Simulation summary

With HSE06 on r2SCAN+rVV10 geometries, we obtain for La dopant on the Hf site at the 180° (010) domain wall in orthorhombic Pca2_1 HfO₂ (tetragonal pattern preserved, polar layers aligned, ε = -2% biaxial ⊥ polar axis, q = -1, site (0, 0, 0) in the non-polar parent cell, 52 Å² of wall per defect) (remark: not checked against measurements; uncorrected for its images' field, which can attract the wall) a magnitude of ΔE between the domains on either side of the wall of 0.000 eV.
With HSE06 on r2SCAN+rVV10 geometries, we obtain for Si in place of Hf paired with a vacancy of O at the 180° domain wall on (100) in polar orthorhombic (Pca21) HfO2 (with the tetragonal pattern reversed and the polar layers in register, charge 0, defect at (0, 0, 0) and (0.25, -0.25, 0.25) of the non-polar parent's cell, 3-fold O site, one defect per 51 Å² of wall) (remark: not checked against measurements; the defect partly reverses its neighbours) a magnitude of ΔE between the domains on either side of the wall of 0.030 eV.
Calculations on an Si_Hf–V_O pair at the 180° domain wall lying in the (100) plane of the polar o-phase (Pca2₁) of Hf₀.₅Zr₀.₅O₂ (tetragonal distortion pattern reversed, polar layers aligned, cation layers alternating along c, charge state 0, defect pair at (0, 0, 0) and (0.25, -0.25, 0.25) in the nonpolar parent cell, 3-fold coordinated O site, wall area 51 Å² per pair) with PBEsol on r2SCAN+rVV10 geometries (remark: not checked against measurements; the defect partly reverses its neighbours) yield a magnitude of ΔE between the domains on either side of the wall of 0.025 eV.